DFT results

According to r2SCAN meta-GGA, Al replacing Ga in IGZO (space group P2/m, monoclinic) (Ga and Zn ordered in rows, charge 0, Cs symmetry, local vibrational mode: the only one, mainly a stretch of O-Al) (remark: its lab check passed, but had no case like this; may lie within the host's longitudinal optical band) has a harmonic wavenumber of 714 cm-1.